Computed values

Within r2SCAN+rVV10, monoclinic Cr2 Ir1 Se5 [C2/c] is found to have a density of 7.41 g/cm³, an energy above competing phases of 98 meV/atom, a cohesive energy of 4.15 eV/atom and a states at Fermi level of 0.08 per eV per atom.